First-principles data

zinc-blende CdS in F-43m, No. 216, phosphorus incorporated on the sulfur sublattice by DD-RSH-CAM → distance from the P atom to its nearest neighbour, S (charge +3) 2.02 Å, displacement of the P atom from the lattice site (charge +3) 1.30 Å, distance from the P atom to its nearest neighbour, S (charge +2) 2.10 Å, displacement of the P atom from the lattice site (charge +2) 1.12 Å, distance from the P atom to its nearest neighbour, S (charge +1) 2.20 Å, displacement of the P atom from the lattice site (charge +1) 0.70 Å